## Rb₂KNbO₄ (space group I-42m, no. 121)
SevenNet-l3i5+D3(BJ) (machine-learned potential) results
ΔHf: -2.14 eV/atom

## W₂CrSe₄Te₂ (space group P3m1, no. 156)
HSE results
remark: not the ground state; doubtful: it includes the strain energy of another functional's geometry
ΔHf: -0.31 eV/atom